Calculated properties

formula & space group & system & functional & remark & result \\
\hline
rhombohedral BiSbSeTe$_{2}$ & R3m & - & PET-OMAD-S+D3(BJ) (machine-learned potential) & - & elastic constant C44 45.72 GPa; Poisson's ratio (Hill average) 0.275 \\
RuB2 & Pmmn & neutral H interstitial, 24-atom cell, B-rich & revTPSS & doubtful: it includes the strain energy of another functional's geometry & defect formation energy 1.63 eV \\
MgHg2 & I4/mmm & (100) surface, 7.8 Å film & GGA-PBE & - & mean distance to the nearest neighbour 2.984 Å; distance between the film's outermost nuclei 6.400 Å; shortest distance between two atoms 2.980 Å \\
hexagonal GaTe & P63/mmc & sheet, 1 layer & PBE+D3(BJ) & - & cleavage energy 0.31 J/m² \\
hexagonal FeCo$_{2}$ & P$\bar{6}$m2 & (11$\bar{2}$0) surface plane, 4.9 Å film & GGA-PBEsol & - & surface energy 2.72 J/m² \\
GeSi5N8 & Pm & neutral Si vacancy (site 3 of 5), 28-atom cell & HSE & - & theoretical widest gap near the Fermi level 2.466 eV; theoretical gap between filled and empty levels 0.860 eV \\
Zn2SSe & Pmc21 & (010) surface, 6.8 Å film & GGA-PBEsol & - & ionization potential 5.76 eV \\
Nb3CN2 & P6322 & - & AM05 & - & theoretical band gap 0.00 eV \\
orthorhombic TaNb$_{2}$Si$_{6}$ & C222 & - & GGA-PBE & - & volume 14.7 Å³ per atom \\
orthorhombic Sn$_{2}$Si$_{2}$Ge$_{3}$C & Fmm2 & - & GGA-PBE & - & mean distance from C to its 4 nearest neighbours 2.104 Å \\
hexagonal WN & P$\bar{6}$m2 & (11$\bar{2}$0) surface plane, 5.7 Å film & GGA-PBE & - & mean distance to the nearest neighbour 2.106 Å; distance between the film's outermost nuclei 4.132 Å; shortest distance between two atoms 2.087 Å \\
trigonal HfNbS$_{4}$ & P$\bar{3}$m1 & - & r2SCAN+rVV10 & - & density of states within about 0.4 eV of the Fermi level 0.337 states/eV per atom \\